Simulation summary

Formula, Space group, System, Method, Result, experiment
Ba3Fe2O5S, "P4/mmm, no. 123", -, MACE-MPA-0 (machine-learned potential), lowest optical phonon at the zone centre (negative if imaginary) 52.72 cm⁻¹, -
KTO (KTaO3), "Pm-3m, no. 221", "+3% uniaxial strain along [110], other dimensions held", GGA-PBEsol, lowest optical phonon at the zone centre (negative if imaginary) -141.5 cm⁻¹; mean electronic relative permittivity 5.630; long-wavelength refractive index (mean over directions) 2.373, "unstrained KTaO3 (Pm-3m): electronic permittivity 4.592, refractive index 2.14 (single crystal, long-wavelength electronic limit n_inf, extrapolated)"
hafnium germanate (HfGeO4), "P-42_1m, no. 113", -, GGA-PBEsol, lowest optical phonon at the zone centre (negative if imaginary) 91.22 cm⁻¹; mean electronic relative permittivity 4.715; long-wavelength refractive index (mean over directions) 2.171; birefringence (extraordinary less ordinary index) 0.117, -
ordered Hg0.5Zn0.5S, "R3m, no. 160", -, LDA, lowest optical phonon at the zone centre (negative if imaginary) 36.99 cm⁻¹, -
ordered In0.5Al0.5Sb, "P-4m2, no. 115", +1% uniaxial strain along [100], PET-MAD-S 1.6 (machine-learned potential), lowest optical phonon at the zone centre (negative if imaginary) 49.26 cm⁻¹, -
NbZrO4, "P-4m2, no. 115", -, GGA-PBEsol, lowest optical phonon at the zone centre (negative if imaginary) 69.45 cm⁻¹, -
CsLu2CAs, "P4mm, no. 99", -, PET-OMat-S (machine-learned potential), lowest optical phonon at the zone centre (negative if imaginary) 43.47 cm⁻¹, -
YAlPAs, "R3m, no. 160", -, LDA, lowest optical phonon at the zone centre (negative if imaginary) 24.03 cm⁻¹, -